SiF3⁻ + SiF3O fragmentation channel in DEA to gaseous (SiF3)2O, parent molecule: hexafluorodisiloxane | B2GP-PLYP-D3(BJ)//ωB97X-D3(BJ) (remark: not checked against measurements) | thermochemical threshold energy at 0 K 4.13 eV
gas-phase ion-pair formation e⁻ + GeH(OMe)2 → Ge(OMe)2⁺ (rearranged) + H⁻ + e⁻ | ωB97M-V//ωB97X-D3(BJ) (remark: not checked against measurements) | thermochemical threshold energy at 0 K 9.13 eV
the gas-phase ion-pair formation e⁻ + Co(CO)(NO)(CNMe) → Co(NO)(CNMe)⁻ + CO⁺ + e⁻, CNMe: methyl isocyanide | ωB97M-V//ωB97X-D3(BJ) (remark: not checked against measurements; spin-contaminated) | thermochemical threshold energy at 0 K 14.43 eV
the gas-phase dissociative ionization e⁻ + Ta(NtBu)(NH2) → Ta(NH2) + NtBu⁺ (rearranged) + 2 e⁻ | B2GP-PLYP-D3(BJ)//ωB97X-D3(BJ) (remark: not checked against measurements; spin-contaminated) | thermochemical threshold energy at 0 K 12.16 eV
S atom elimination from RuS3 upon gas-phase electron capture to leave the RuS2⁻ anion | B2GP-PLYP-D3(BJ)//ωB97X-D3(BJ) (remark: not checked against measurements; the double hybrid and the other functionals disagree; a ground state's spin is unsure) | thermochemical threshold energy at 0 K 2.45 eV
the gas-phase dissociative electron attachment e⁻ + BClBr → BBr⁻ + Cl | CCSD(T)//ωB97X-D3(BJ) (remark: not checked against measurements) | thermochemical threshold energy at 0 K 3.23 eV
electron-induced heterolytic cleavage Si2Cl6 → Si(SiCl3)Cl2⁺ + Cl⁻ in the gas phase | CCSD(T)//ωB97X-D3(BJ) (remark: not checked against measurements) | thermochemical threshold energy at 0 K 8.62 eV
gas-phase ion-pair formation e⁻ + Si(OH)3(OEt) → Si(OH)3⁻ + OEt⁺ (rearranged) + e⁻ | PBE0-D3(BJ)//ωB97X-D3(BJ) (remark: not checked against measurements) | thermochemical threshold energy at 0 K 10.19 eV
gas-phase dissociative ionization e⁻ + NbCl4(SMe) → NbCl3(SMe) + Cl⁺ + 2 e⁻ | PBE0-D3(BJ)//ωB97X-D3(BJ) (remark: not checked against measurements) | thermochemical threshold energy at 0 K 15.89 eV
gas-phase dissociative ionization e⁻ + InMe2F → InMe2⁺ + F + 2 e⁻ | CCSD(T)//ωB97X-D3(BJ) (remark: not checked against measurements) | thermochemical threshold energy at 0 K 11.11 eV
the gas-phase dissociative electron attachment e⁻ + BH(OMe)2 → B(OMe)2 + H⁻ | ωB97M-V//ωB97X-D3(BJ) (remark: not checked against measurements) | thermochemical threshold energy at 0 K 3.85 eV
gas-phase electron-impact dissociative ionization e + POCl3 → POCl2⁺ + Cl + 2e | r2SCAN-D4//ωB97X-D3(BJ) (remark: not checked against measurements) | thermochemical threshold energy at 0 K 12.54 eV
gas-phase dissociative electron attachment e⁻ + Ga(SiMe3)Cl2 → GaCl2 + SiMe3⁻ | B2GP-PLYP-D3(BJ)//ωB97X-D3(BJ) (remark: not checked against measurements) | thermochemical threshold energy at 0 K 2.40 eV
reaction TeO2Br2(g) + e⁻ → TeO2Br(g) + Br⁻(g) | ωB97M-V//ωB97X-D3(BJ) (remark: not checked against measurements) | thermochemical threshold energy at 0 K -1.61 eV
the gas-phase ion-pair formation e⁻ + MoO2ClI → MoOClI⁺ + O⁻ + e⁻ | r2SCAN-D4//ωB97X-D3(BJ) (remark: not checked against measurements) | thermochemical threshold energy at 0 K 13.52 eV
gas-phase dissociative ionization e⁻ + Ni(OMe) → Ni + OCH3⁺ (rearranged) + 2 e⁻ | ωB97M-V//ωB97X-D3(BJ) (remark: not checked against measurements; the double hybrid and the other functionals disagree) | thermochemical threshold energy at 0 K 9.95 eV